| Formula | Space group | expt. | Functional | Result |
|---|---|---|---|---|
| Cs3Rb2NaBr6 | C2/m | - | HSE06 | computed direct band gap 5.38 eV; computed band gap in the presence of spin-orbit coupling 5.21 eV; computed min. direct gap (incl. SOC) 5.21 eV |
| IrLi$_{5}$O$_{4}$ | C2/m, #12 | - | HSE06 | computed direct band gap 1.89 eV |
| AuBr$_{8}$Fe$_{2}$Rb | P$\bar{1}$, #2 | - | HSE06 | computed direct band gap 2.34 eV; computed band gap in the presence of spin-orbit coupling 2.23 eV |
| BaAg2SiSe4 | I222 | BaAg2SiSe4 (tetragonal, I-42m): band gap 1.83 eV | HSE06 | computed direct band gap 1.44 eV; computed band gap in the presence of spin-orbit coupling 1.22 eV |